Calculated properties

Calculations on Al3B5N8 (Cm, No. 8) (uniaxially strained by -2% along [100]) with optB88-vdW yield a theoretical minimum direct energy gap of 3.336 eV.

With LAK, we obtain for Sn2GeSiO8 (Cmmm, No. 65) ((010) plane strained biaxially by -1.5%) a theoretical minimum direct energy gap of 2.905 eV.

Calculations on SnGeSeTe (Pm) (+1.8% shear strain between [100] and [010]) with GW (G0W0 from PBEsol) yield a theoretical minimum direct energy gap of 0.866 eV.

Calculations on Pb3STe2 (I4/mmm) (+2.4% uniaxial strain along [001], other dimensions held) with DFT (PBE) yield a theoretical minimum direct energy gap of 0.291 eV.

With HSE06 hybrid DFT, we obtain for Ge5Si7 (P3m1, No. 156) (uniaxially strained by -1% along [1-100]) a theoretical minimum direct energy gap of 1.095 eV.

Calculations on ytterbium titanate (Fd-3m, No. 227) with HSEsol (remark: 4f levels left out) yield a theoretical minimum direct energy gap of 4.241 eV.

Calculations on Mg3Pb5S7Se (R3m) (+0.8% biaxial strain in the (0001) plane) with r2SCAN meta-GGA yield a theoretical minimum direct energy gap of 1.052 eV.

With DFT-LDA, we obtain for InGaAl2N4 (Pm) (+2.25% biaxial strain in the (010) plane) a theoretical minimum direct energy gap of 1.374 eV.